Computed values

Q: What does r2SCAN give for cleavage along a (10-10) plane doped with Si at N sites in AlN in P63mc (wurtzite, 1.62 Si atoms/nm² (1 per 4 primitive surface cells), charge-neutral supercell, cleaved across an interlayer spacing of 1.79 Å, both faces terminated by Al and N, Si at the relaxed surface after cleavage) (remark: may depend on the slab's thickness; may be a surface state)?
A: The ionisation potential of the surface with Si (vacuum level minus highest occupied level) is 5.12 eV.